First-principles data

C26H22O10 (P-1) was studied in r²SCAN+rVV10, where its m_e* equals 8.10 m_e. the indium zirconium fluoride InZrF5 (P21/c) was studied in DFT (r2SCAN), where its m_e* equals 2.60 m_e. Within DFT (r2SCAN), Sm2PdO4 (Cmce) is found to have a m_e* of 1.80 m_e. Within r²SCAN+rVV10, the neodymium aluminum sulfide Nd3AlS6 (Cmc21) is found to have a m_e* of 0.78 m_e.